[r2SCAN] tetragonal Ta₄FeSi₃ (I4/mcm): principal component of the electric field gradient at the tantalum site = 10.9 ×10²¹ V/m², Ta quadrupolar asymmetry parameter ηQ = 0.12, magnitude of CQ(Ta) = 832 MHz, position of the highest-frequency peak in the tantalum NQR spectrum = 178 MHz, principal component of the electric field gradient at the iron site = -4.49 ×10²¹ V/m², Fe quadrupolar asymmetry parameter ηQ = 0.00